Computed values

[DFT-r2SCAN] orthorhombic NbV5Mn6 (Cmmm, #65): average Nb Bader charge = 0.45 e, average V Bader charge = 0.61 e, average Mn Bader charge = -0.58 e
[r2SCAN+rVV10] orthorhombic ordered RbI0.8Br0.2 (Immm, #71): average Rb Bader charge = 0.83 e, average I Bader charge = -0.82 e, average Br Bader charge = -0.85 e
[DFT-r2SCAN] cubic YRh7 (Fm-3m, #225): average Y Bader charge = 1.62 e, average Rh Bader charge = -0.23 e
[DFT-r2SCAN] orthorhombic YZr2Al (Cmcm, #63): average Y Bader charge = 1.50 e, average Zr Bader charge = 0.20 e, average Al Bader charge = -1.91 e
[DFT-r2SCAN] monoclinic Zr4Co3Si (Pm, #6): average Zr Bader charge = 1.38 e, average Co Bader charge = -1.36 e, average Si Bader charge = -1.44 e
[DFT-r2SCAN] hexagonal Y6Ir5Al7 (P63/mcm, #193): average Y Bader charge = 1.58 e, average Ir Bader charge = -3.51 e, average Al Bader charge = 1.15 e
[DFT-r2SCAN] YMg4Au5 (P4/mmm): average Y Bader charge = 1.72 e, average Mg Bader charge = 1.61 e, average Au Bader charge = -1.63 e
[DFT-r2SCAN] monoclinic CuAgAu (C2/m, #12): average Cu Bader charge = 0.25 e, average Ag Bader charge = 0.11 e, average Au Bader charge = -0.36 e
[r2SCAN+U] AgFe2Mo3O12 (P-1): average Ag Bader charge = 0.77 e, average Fe Bader charge = 1.82 e, average Mo Bader charge = 2.77 e, average O Bader charge = -1.06 e
[r2SCAN+rVV10] tetragonal Cs2Yb2BiP (P4mm, #99): average Cs Bader charge = 0.65 e, average Yb Bader charge = 1.28 e, average Bi Bader charge = -1.85 e, average P Bader charge = -2.00 e
[DFT-r2SCAN] rhombohedral NiGaV3Se8 (R3m, #160): average Ni Bader charge = 0.65 e, average Ga Bader charge = 1.05 e, average V Bader charge = 1.40 e, average Se Bader charge = -0.74 e
[DFT-r2SCAN] Mn2Pd3CuIn2 (R3m): average Mn Bader charge = 0.81 e, average Pd Bader charge = -0.77 e, average Cu Bader charge = -0.28 e, average In Bader charge = 0.48 e